Computed values

ordered ZnBeSe₁.₅S₀.₅ (space group Pmn2₁), carriers: holes / HSE06 with spin-orbit coupling where it matters, averaged at 300 K, over all directions / mean hole mass in HSE06 0.59 mₑ
ZnInGaP4H4 (space group Pc) / HSE06 with spin-orbit coupling where it matters, averaged at 300 K, over all directions / mean hole mass in HSE06 0.76 mₑ